Calculated properties

[transition-state theory with Eckart tunneling on PBE0-D3(BJ)//ωB97X-D3(BJ)] abstraction Zn(CH3)2(g) + Cl(g) → Zn(CH2)(CH3)(g) + HCl(g) (remark: overstated, as the saddle lies below the reactants; the pair may be trapped as a complex): log10 of the high-pressure-limit rate constant (cm³ molecule⁻¹ s⁻¹) at 100 °C = -9.4, log10 of the high-pressure-limit rate constant (cm³ molecule⁻¹ s⁻¹) at 200 °C = -9.3, log10 of the high-pressure-limit rate constant (cm³ molecule⁻¹ s⁻¹) at 300 °C = -9.3, log10 of the high-pressure-limit rate constant (cm³ molecule⁻¹ s⁻¹) at 400 °C = -9.3
[transition-state theory with Eckart tunneling on PBE0-D3(BJ)//ωB97X-D3(BJ)] gas-phase protolysis NbH3Cp2 + N2H4 → NbH3(NH2NH)Cp + CpH (remark: the same calculation in ωB97M-V missed its lab check on rates): log10 of the high-pressure-limit rate constant (cm³ molecule⁻¹ s⁻¹) at 100 °C = -31.5, log10 of the high-pressure-limit rate constant (cm³ molecule⁻¹ s⁻¹) at 200 °C = -27.9, log10 of the high-pressure-limit rate constant (cm³ molecule⁻¹ s⁻¹) at 300 °C = -25.5, log10 of the high-pressure-limit rate constant (cm³ molecule⁻¹ s⁻¹) at 400 °C = -23.8
[transition-state theory with Eckart tunneling on PBE0-D3(BJ)//ωB97X-D3(BJ)] bimolecular gas-phase exchange IrCl3 + SiH(CH3)3 → IrHCl2 + SiCl(CH3)3 (remark: not checked against measurements; in ωB97M-V at 300 °C it's limited by collisions, so only an upper bound; overstated, as the saddle lies below the reactants; strong spin-orbit coupling is left out): log10 of the high-pressure-limit rate constant (cm³ molecule⁻¹ s⁻¹) at 100 °C = -9.5, log10 of the high-pressure-limit rate constant (cm³ molecule⁻¹ s⁻¹) at 200 °C = -9.5, log10 of the high-pressure-limit rate constant (cm³ molecule⁻¹ s⁻¹) at 300 °C = -9.5, log10 of the high-pressure-limit rate constant (cm³ molecule⁻¹ s⁻¹) at 400 °C = -9.4
[transition-state theory with Eckart tunneling on ωB97M-V//ωB97X-D3(BJ)] protolytic elimination of HCl from WO2(CH3O)Cl + CH3OH to form WO2(CH3O)2 in the gas phase (remark: this method missed its lab check on rates): log10 of the high-pressure-limit rate constant (cm³ molecule⁻¹ s⁻¹) at 100 °C = -17.9, log10 of the high-pressure-limit rate constant (cm³ molecule⁻¹ s⁻¹) at 200 °C = -17.3, log10 of the high-pressure-limit rate constant (cm³ molecule⁻¹ s⁻¹) at 300 °C = -16.8, log10 of the high-pressure-limit rate constant (cm³ molecule⁻¹ s⁻¹) at 400 °C = -16.5
[transition-state theory with Eckart tunneling on ωB97M-V//ωB97X-D3(BJ)] gas-phase ligand exchange Ti(CH3)2Cp2 + SiH3N(CH3)2 → Ti(N(CH3)2)(CH3)Cp2 + SiH3CH3 (remark: not checked against measurements): log10 of the high-pressure-limit rate constant (cm³ molecule⁻¹ s⁻¹) at 100 °C = -41.4, log10 of the high-pressure-limit rate constant (cm³ molecule⁻¹ s⁻¹) at 200 °C = -36.5, log10 of the high-pressure-limit rate constant (cm³ molecule⁻¹ s⁻¹) at 300 °C = -33.3, log10 of the high-pressure-limit rate constant (cm³ molecule⁻¹ s⁻¹) at 400 °C = -31.0
[transition-state theory with Eckart tunneling on ωB97M-V//ωB97X-D3(BJ)] gas-phase reaction CoCp2 + SiCl(OSiH3)3 → CoCpCl + Si(OSiH3)3(cyclo[CHCHCHCHCH]), second reactant: a molecular model of a chloride; surface modeled: silica (remark: not checked against measurements; needs a change of spin, so may be far slower; another path, which needs no crossing of spins, may set the rate): base-10 logarithm of the bimolecular rate constant in cm³/(molecule·s) at 100 °C for the quartet pathway in the high-pressure limit = -34.1, base-10 logarithm of the bimolecular rate constant in cm³/(molecule·s) at 200 °C for the quartet pathway in the high-pressure limit = -30.3, base-10 logarithm of the bimolecular rate constant in cm³/(molecule·s) at 300 °C for the quartet pathway in the high-pressure limit = -27.7, base-10 logarithm of the bimolecular rate constant in cm³/(molecule·s) at 400 °C for the quartet pathway in the high-pressure limit = -25.9
[transition-state theory with Eckart tunneling on PW6B95-D3(BJ)//ωB97X-D3(BJ)] protolytic elimination of HCl from Ta(CH3)3Cl2 + N2H4 to form Ta(NH2NH)(CH3)3Cl in the gas phase (remark: the same calculation in ωB97M-V missed its lab check on rates; one step's saddle wasn't found in DFT): log10 of the high-pressure-limit rate constant (cm³ molecule⁻¹ s⁻¹) at 100 °C = -15.3, log10 of the high-pressure-limit rate constant (cm³ molecule⁻¹ s⁻¹) at 200 °C = -15.1, log10 of the high-pressure-limit rate constant (cm³ molecule⁻¹ s⁻¹) at 300 °C = -15.0, log10 of the high-pressure-limit rate constant (cm³ molecule⁻¹ s⁻¹) at 400 °C = -14.8
[transition-state theory with Eckart tunneling on PW6B95-D3(BJ)//ωB97X-D3(BJ)] gas-phase reaction Si(OCH3)3(CH2CH2CH3) + cyclo[NHSiH2NHSiH2] → Si(OCH3)2(CH2CH2CH3)(NHSiH2NHSiH2OCH3), second reactant: a molecular model of a silazane ring of two Si; surface modeled: silicon nitride (remark: not checked against measurements; a structure keeps a stray imaginary mode; a lower saddle may exist): log10 of the high-pressure-limit rate constant (cm³ molecule⁻¹ s⁻¹) at 100 °C = -19.9, log10 of the high-pressure-limit rate constant (cm³ molecule⁻¹ s⁻¹) at 200 °C = -19.4, log10 of the high-pressure-limit rate constant (cm³ molecule⁻¹ s⁻¹) at 300 °C = -19.0, log10 of the high-pressure-limit rate constant (cm³ molecule⁻¹ s⁻¹) at 400 °C = -18.7
[transition-state theory with Eckart tunneling on PW6B95-D3(BJ)//ωB97X-D3(BJ)] gas-phase abstraction Rh(MeCp)(chd) + F → Rh(cyclo[CH2CHCHCHCHCH])(MeCp) + HF, chd: 1,3-cyclohexadiene (remark: not checked against measurements; in ωB97M-V at 300 °C it's limited by collisions, so only an upper bound; overstated, as the saddle lies below the reactants): log10 of the high-pressure-limit rate constant (cm³ molecule⁻¹ s⁻¹) at 100 °C = -9.3, log10 of the high-pressure-limit rate constant (cm³ molecule⁻¹ s⁻¹) at 200 °C = -9.2, log10 of the high-pressure-limit rate constant (cm³ molecule⁻¹ s⁻¹) at 300 °C = -9.2, log10 of the high-pressure-limit rate constant (cm³ molecule⁻¹ s⁻¹) at 400 °C = -9.2
[transition-state theory with Eckart tunneling on r2SCAN-D4//ωB97X-D3(BJ)] gas-phase ligand exchange via proton transfer PtF6 + (CH3)2NNH2 → Pt(CH3N(CH3)NH)F5 + HF (remark: the same calculation in ωB97M-V missed its lab check on rates; in ωB97M-V at 300 °C it's limited by collisions, so only an upper bound; one step's saddle wasn't found in DFT; needs a change of spin, so may be far slower; overstated, as the saddle lies below the reactants; a path in another spin may be far faster; strong spin-orbit coupling is left out): common logarithm of the limiting high-pressure second-order rate constant in cm³/(molecule·s) at 100 °C via the singlet pathway = -9.5, common logarithm of the limiting high-pressure second-order rate constant in cm³/(molecule·s) at 200 °C via the singlet pathway = -9.5, common logarithm of the limiting high-pressure second-order rate constant in cm³/(molecule·s) at 300 °C via the singlet pathway = -9.4, common logarithm of the limiting high-pressure second-order rate constant in cm³/(molecule·s) at 400 °C via the singlet pathway = -9.4
[transition-state theory with Eckart tunneling on PW6B95-D3(BJ)//ωB97X-D3(BJ)] reaction of MoO2I2 with SiHCl3 to form MoO2(SiCl3)I and HI in the gas phase (remark: not checked against measurements): log10 of the high-pressure-limit rate constant (cm³ molecule⁻¹ s⁻¹) at 100 °C = -37.0, log10 of the high-pressure-limit rate constant (cm³ molecule⁻¹ s⁻¹) at 200 °C = -32.3, log10 of the high-pressure-limit rate constant (cm³ molecule⁻¹ s⁻¹) at 300 °C = -29.2, log10 of the high-pressure-limit rate constant (cm³ molecule⁻¹ s⁻¹) at 400 °C = -27.0
[transition-state theory with Eckart tunneling on CCSD(T)//ωB97X-D3(BJ)] SiH2(N(CH3)2)(NH2) + NH3 → SiH(N(CH3)2)(NH2)2 + H2 (gas phase) (remark: the same calculation in ωB97M-V missed its lab check on rates): log10 of the high-pressure-limit rate constant (cm³ molecule⁻¹ s⁻¹) at 100 °C = -33.8, log10 of the high-pressure-limit rate constant (cm³ molecule⁻¹ s⁻¹) at 200 °C = -29.8, log10 of the high-pressure-limit rate constant (cm³ molecule⁻¹ s⁻¹) at 300 °C = -27.2, log10 of the high-pressure-limit rate constant (cm³ molecule⁻¹ s⁻¹) at 400 °C = -25.2
[transition-state theory with Eckart tunneling on CCSD(T)//ωB97X-D3(BJ)] bimolecular oxidative-addition reaction between Pt(CH3)2(CO)(g) and SiH2Cl2(g) producing Pt(SiH2Cl)(CH3)2Cl(CO)(g) (remark: the same calculation in ωB97M-V missed its lab check on rates; overstated, as the saddle lies below the reactants; may be far slower at low pressure; its basis overbinds saddles with such heavy atoms, so the barrier is probably too low): log10 of the high-pressure-limit rate constant (cm³ molecule⁻¹ s⁻¹) at 100 °C = -13.5, log10 of the high-pressure-limit rate constant (cm³ molecule⁻¹ s⁻¹) at 200 °C = -13.9, log10 of the high-pressure-limit rate constant (cm³ molecule⁻¹ s⁻¹) at 300 °C = -14.2, log10 of the high-pressure-limit rate constant (cm³ molecule⁻¹ s⁻¹) at 400 °C = -14.3
[transition-state theory with Eckart tunneling on ωB97M-V//ωB97X-D3(BJ)] bimolecular oxidative-addition reaction between RhCl(CO)(g) and PH3(g) producing RhH(PH2)Cl(CO)(g) (remark: this method missed its lab check on rates; in ωB97M-V at 300 °C it's limited by collisions, so only an upper bound; needs a change of spin, so may be far slower; another path, which needs no crossing of spins, may set the rate; overstated, as the saddle lies below the reactants; may be far slower at low pressure): common logarithm of the limiting high-pressure second-order rate constant in cm³/(molecule·s) at 100 °C via the singlet pathway = -9.4, common logarithm of the limiting high-pressure second-order rate constant in cm³/(molecule·s) at 200 °C via the singlet pathway = -9.3, common logarithm of the limiting high-pressure second-order rate constant in cm³/(molecule·s) at 300 °C via the singlet pathway = -9.3, common logarithm of the limiting high-pressure second-order rate constant in cm³/(molecule·s) at 400 °C via the singlet pathway = -9.3
[transition-state theory with Eckart tunneling on PW6B95-D3(BJ)//ωB97X-D3(BJ)] gas-phase protolysis MoO2(acac)2 + N2H4 → MoO2(NH2NH)(acac) + Hacac, Hacac: acetylacetone (enol), acac: acetylacetonate (remark: the same calculation in ωB97M-V missed its lab check on rates): log10 of the high-pressure-limit rate constant (cm³ molecule⁻¹ s⁻¹) at 100 °C = -17.2, log10 of the high-pressure-limit rate constant (cm³ molecule⁻¹ s⁻¹) at 200 °C = -16.7, log10 of the high-pressure-limit rate constant (cm³ molecule⁻¹ s⁻¹) at 300 °C = -16.3, log10 of the high-pressure-limit rate constant (cm³ molecule⁻¹ s⁻¹) at 400 °C = -16.0
[transition-state theory with Eckart tunneling on PW6B95-D3(BJ)//ωB97X-D3(BJ)] the gas-phase insertion MoO2Cl2 + GeH2 → MoO2(GeH2Cl)Cl (remark: the same calculation in ωB97M-V missed its lab check on rates; in ωB97M-V at 300 °C it's limited by collisions, so only an upper bound; overstated, as the saddle lies below the reactants; may be far slower at low pressure): log10 of the high-pressure-limit rate constant (cm³ molecule⁻¹ s⁻¹) at 100 °C = -9.5, log10 of the high-pressure-limit rate constant (cm³ molecule⁻¹ s⁻¹) at 200 °C = -9.5, log10 of the high-pressure-limit rate constant (cm³ molecule⁻¹ s⁻¹) at 300 °C = -9.4, log10 of the high-pressure-limit rate constant (cm³ molecule⁻¹ s⁻¹) at 400 °C = -9.4
[transition-state theory with Eckart tunneling on PBE0-D3(BJ)//ωB97X-D3(BJ)] gas-phase ligand exchange MoO2I2 + Al(N(CH3)2)3 → MoO2(N(CH3)2)I + Al(N(CH3)2)2I (remark: not checked against measurements; overstated, as the saddle lies below the reactants; the pair may be trapped as a complex): log10 of the high-pressure-limit rate constant (cm³ molecule⁻¹ s⁻¹) at 100 °C = -11.0, log10 of the high-pressure-limit rate constant (cm³ molecule⁻¹ s⁻¹) at 200 °C = -12.3, log10 of the high-pressure-limit rate constant (cm³ molecule⁻¹ s⁻¹) at 300 °C = -13.1, log10 of the high-pressure-limit rate constant (cm³ molecule⁻¹ s⁻¹) at 400 °C = -13.6
[transition-state theory with Eckart tunneling on ωB97M-V//ωB97X-D3(BJ)] gas-phase oxygen transfer Ru(CH3)Cp(CO) + N2O → RuO(CH3)Cp(CO) + N2 (remark: this method missed its lab check on rates; spin-contaminated; needs a change of spin, so may be far slower; a far lower saddle may exist): common logarithm of the limiting high-pressure second-order rate constant in cm³/(molecule·s) at 100 °C via the singlet pathway = -22.5, common logarithm of the limiting high-pressure second-order rate constant in cm³/(molecule·s) at 200 °C via the singlet pathway = -20.7, common logarithm of the limiting high-pressure second-order rate constant in cm³/(molecule·s) at 300 °C via the singlet pathway = -19.5, common logarithm of the limiting high-pressure second-order rate constant in cm³/(molecule·s) at 400 °C via the singlet pathway = -18.6
[transition-state theory with Eckart tunneling on PBE0-D3(BJ)//ωB97X-D3(BJ)] the gas-phase abstraction Ni(Me-amd)2 + H → Ni(CH3NC(CH3)NCH2)(Me-amd) + H2, Me-amd: N,N'-dimethylacetamidinate (remark: not checked against measurements; spin-contaminated): log10 of the high-pressure-limit rate constant (cm³ molecule⁻¹ s⁻¹) at 100 °C = -9.2, log10 of the high-pressure-limit rate constant (cm³ molecule⁻¹ s⁻¹) at 200 °C = -9.5, log10 of the high-pressure-limit rate constant (cm³ molecule⁻¹ s⁻¹) at 300 °C = -9.7, log10 of the high-pressure-limit rate constant (cm³ molecule⁻¹ s⁻¹) at 400 °C = -9.8
[transition-state theory with Eckart tunneling on PBE0-D3(BJ)//ωB97X-D3(BJ)] gas-phase protolysis Ru(Me-amd)2(CO)2 + HI → Ru(Me-amd)I(CO)2 + HMe-amd, HMe-amd: N,N'-dimethylacetamidine, Me-amd: N,N'-dimethylacetamidinate (remark: the same calculation in ωB97M-V missed its lab check on rates; overstated, as the saddle lies below the reactants; the pair may be trapped as a complex): log10 of the high-pressure-limit rate constant (cm³ molecule⁻¹ s⁻¹) at 100 °C = -9.6, log10 of the high-pressure-limit rate constant (cm³ molecule⁻¹ s⁻¹) at 200 °C = -9.8, log10 of the high-pressure-limit rate constant (cm³ molecule⁻¹ s⁻¹) at 300 °C = -10.3, log10 of the high-pressure-limit rate constant (cm³ molecule⁻¹ s⁻¹) at 400 °C = -10.8
[transition-state theory with Eckart tunneling on PW6B95-D3(BJ)//ωB97X-D3(BJ)] the gas-phase oxidative addition Ru(chd)(CO)2 + PH3 → RuH(PH2)(chd)(CO)2, chd: 1,3-cyclohexadiene (remark: the same calculation in ωB97M-V missed its lab check on rates; overstated, as the saddle lies below the reactants; may be far slower at low pressure; the pair may be trapped as a complex): log10 of the high-pressure-limit rate constant (cm³ molecule⁻¹ s⁻¹) at 100 °C = -9.5, log10 of the high-pressure-limit rate constant (cm³ molecule⁻¹ s⁻¹) at 200 °C = -9.9, log10 of the high-pressure-limit rate constant (cm³ molecule⁻¹ s⁻¹) at 300 °C = -10.5, log10 of the high-pressure-limit rate constant (cm³ molecule⁻¹ s⁻¹) at 400 °C = -11.0
[transition-state theory with Eckart tunneling on PBE0-D3(BJ)//ωB97X-D3(BJ)] gas-phase ligand exchange Al(CH3)2Cl + Si(CH3)3(N(CH3)2) → Al(N(CH3)2)(CH3)Cl + Si(CH3)4 (remark: not checked against measurements): log10 of the high-pressure-limit rate constant (cm³ molecule⁻¹ s⁻¹) at 100 °C = -25.9, log10 of the high-pressure-limit rate constant (cm³ molecule⁻¹ s⁻¹) at 200 °C = -24.2, log10 of the high-pressure-limit rate constant (cm³ molecule⁻¹ s⁻¹) at 300 °C = -23.0, log10 of the high-pressure-limit rate constant (cm³ molecule⁻¹ s⁻¹) at 400 °C = -22.2
[transition-state theory with Eckart tunneling on r2SCAN-D4//ωB97X-D3(BJ)] bimolecular oxidative-addition reaction between CoCl2(g) and SiH2Cl2(g) producing Co(SiH2Cl)Cl3(g) (remark: the same calculation in ωB97M-V missed its lab check on rates; needs a change of spin, so may be far slower; may be far slower at low pressure; a path in another spin may be far faster): log10 of the rate constant in cm³ molecule⁻¹ s⁻¹ (100 °C, sextet path, high-pressure limit) = -55.7, log10 of the rate constant in cm³ molecule⁻¹ s⁻¹ (200 °C, sextet path, high-pressure limit) = -46.7, log10 of the rate constant in cm³ molecule⁻¹ s⁻¹ (300 °C, sextet path, high-pressure limit) = -40.8, log10 of the rate constant in cm³ molecule⁻¹ s⁻¹ (400 °C, sextet path, high-pressure limit) = -36.6
[transition-state theory with Eckart tunneling on PW6B95-D3(BJ)//ωB97X-D3(BJ)] bimolecular gas-phase exchange SnH2Cl2 + AlH3 → SnH3Cl + AlH2Cl (remark: not checked against measurements; part of the path wasn't followed, so the barrier may be higher; overstated, as the saddle lies below the reactants): log10 of the high-pressure-limit rate constant (cm³ molecule⁻¹ s⁻¹) at 100 °C = -9.4, log10 of the high-pressure-limit rate constant (cm³ molecule⁻¹ s⁻¹) at 200 °C = -9.3, log10 of the high-pressure-limit rate constant (cm³ molecule⁻¹ s⁻¹) at 300 °C = -9.3, log10 of the high-pressure-limit rate constant (cm³ molecule⁻¹ s⁻¹) at 400 °C = -9.5
[transition-state theory with Eckart tunneling on r2SCAN-D4//ωB97X-D3(BJ)] gas-phase protolysis Rh(C2H4)2(acac) + HBr → Rh(C2H4)2Br + Hacac, Hacac: acetylacetone (enol), acac: acetylacetonate (remark: the same calculation in ωB97M-V missed its lab check on rates): log10 of the high-pressure-limit rate constant (cm³ molecule⁻¹ s⁻¹) at 100 °C = -14.5, log10 of the high-pressure-limit rate constant (cm³ molecule⁻¹ s⁻¹) at 200 °C = -14.2, log10 of the high-pressure-limit rate constant (cm³ molecule⁻¹ s⁻¹) at 300 °C = -14.0, log10 of the high-pressure-limit rate constant (cm³ molecule⁻¹ s⁻¹) at 400 °C = -13.9
[transition-state theory with Eckart tunneling on CCSD(T)//ωB97X-D3(BJ)] protolytic elimination of HBr from TaBr2I3 + HI to form TaBrI4 in the gas phase (remark: the same calculation in ωB97M-V missed its lab check on rates; its basis overbinds saddles with such heavy atoms, so the barrier is probably too low): log10 of the high-pressure-limit rate constant (cm³ molecule⁻¹ s⁻¹) at 100 °C = -16.8, log10 of the high-pressure-limit rate constant (cm³ molecule⁻¹ s⁻¹) at 200 °C = -16.1, log10 of the high-pressure-limit rate constant (cm³ molecule⁻¹ s⁻¹) at 300 °C = -15.6, log10 of the high-pressure-limit rate constant (cm³ molecule⁻¹ s⁻¹) at 400 °C = -15.3
[transition-state theory with Eckart tunneling on CCSD(T)//ωB97X-D3(BJ) (ωB97X-V for some structures)] bimolecular gas-phase insertion step SiF2 + RuOF4 → RuO(SiF3)F3 (remark: the same calculation in ωB97M-V missed its lab check on rates; overstated, as the saddle lies below the reactants; may be far slower at low pressure; its basis overbinds saddles with such heavy atoms, so the barrier is probably too low): log10 of the high-pressure-limit rate constant (cm³ molecule⁻¹ s⁻¹) at 100 °C = -13.8, log10 of the high-pressure-limit rate constant (cm³ molecule⁻¹ s⁻¹) at 200 °C = -13.8, log10 of the high-pressure-limit rate constant (cm³ molecule⁻¹ s⁻¹) at 300 °C = -13.9, log10 of the high-pressure-limit rate constant (cm³ molecule⁻¹ s⁻¹) at 400 °C = -13.8
[transition-state theory with Eckart tunneling on CCSD(T)//ωB97X-D3(BJ)] the gas-phase protolysis RuF5 + HCOOH → Ru(HCOO)F4 + HF (remark: the same calculation in ωB97M-V missed its lab check on rates; overstated, as the saddle lies below the reactants; its basis overbinds saddles with such heavy atoms, so the barrier is probably too low): log10 of the high-pressure-limit rate constant (cm³ molecule⁻¹ s⁻¹) at 100 °C = -9.4, log10 of the high-pressure-limit rate constant (cm³ molecule⁻¹ s⁻¹) at 200 °C = -9.4, log10 of the high-pressure-limit rate constant (cm³ molecule⁻¹ s⁻¹) at 300 °C = -9.6, log10 of the high-pressure-limit rate constant (cm³ molecule⁻¹ s⁻¹) at 400 °C = -10.0
[transition-state theory with Eckart tunneling on PW6B95-D3(BJ)//ωB97X-D3(BJ)] gas-phase N2H4 oxidative addition to Ir(Me-amd)(CO)2 (product Ir(Me-amd)(NH2)2(CO)2), Me-amd: N,N'-dimethylacetamidinate (remark: the same calculation in ωB97M-V missed its lab check on rates; spin-contaminated; may be far slower at low pressure): log10 of the high-pressure-limit rate constant (cm³ molecule⁻¹ s⁻¹) at 100 °C = -43.6, log10 of the high-pressure-limit rate constant (cm³ molecule⁻¹ s⁻¹) at 200 °C = -37.6, log10 of the high-pressure-limit rate constant (cm³ molecule⁻¹ s⁻¹) at 300 °C = -33.7, log10 of the high-pressure-limit rate constant (cm³ molecule⁻¹ s⁻¹) at 400 °C = -30.8
[transition-state theory with Eckart tunneling on CCSD(T)//ωB97X-D3(BJ)] the gas-phase ligand exchange RhCl3 + SiH2Cl2 → RhHCl2 + SiHCl3 (remark: not checked against measurements; in ωB97M-V at 300 °C it's limited by collisions, so only an upper bound; a ground state's spin is unsure; needs a change of spin, so may be far slower; overstated, as the saddle lies below the reactants; a second search found a slower path, over a saddle; its basis overbinds saddles with such heavy atoms, so the barrier is probably too low): common logarithm of the limiting high-pressure second-order rate constant in cm³/(molecule·s) at 100 °C via the singlet pathway = -9.6, common logarithm of the limiting high-pressure second-order rate constant in cm³/(molecule·s) at 200 °C via the singlet pathway = -9.5, common logarithm of the limiting high-pressure second-order rate constant in cm³/(molecule·s) at 300 °C via the singlet pathway = -9.5, common logarithm of the limiting high-pressure second-order rate constant in cm³/(molecule·s) at 400 °C via the singlet pathway = -9.5
[transition-state theory with Eckart tunneling on r2SCAN-D4//ωB97X-D3(BJ)] gas-phase ligand exchange Hf(N(CH3)2)4 + SiH2Cl2 → Hf(N(CH3)2)3Cl + SiH2ClN(CH3)2 (remark: not checked against measurements; a far lower saddle may exist; overstated, as the saddle lies below the reactants): log10 of the high-pressure-limit rate constant (cm³ molecule⁻¹ s⁻¹) at 100 °C = -11.5, log10 of the high-pressure-limit rate constant (cm³ molecule⁻¹ s⁻¹) at 200 °C = -12.5, log10 of the high-pressure-limit rate constant (cm³ molecule⁻¹ s⁻¹) at 300 °C = -13.2, log10 of the high-pressure-limit rate constant (cm³ molecule⁻¹ s⁻¹) at 400 °C = -13.6
[transition-state theory with Eckart tunneling on PW6B95-D3(BJ)//ωB97X-D3(BJ)] vapor-phase conversion of YCl3 and SiCl3 into YCl2 and SiCl4 by an abstraction mechanism (remark: not checked against measurements; in ωB97M-V at 300 °C it's limited by the products' separation, so only an upper bound; overstated, as the saddle lies below the reactants): log10 of the high-pressure-limit rate constant (cm³ molecule⁻¹ s⁻¹) at 100 °C = -18.8, log10 of the high-pressure-limit rate constant (cm³ molecule⁻¹ s⁻¹) at 200 °C = -17.0, log10 of the high-pressure-limit rate constant (cm³ molecule⁻¹ s⁻¹) at 300 °C = -15.7, log10 of the high-pressure-limit rate constant (cm³ molecule⁻¹ s⁻¹) at 400 °C = -14.9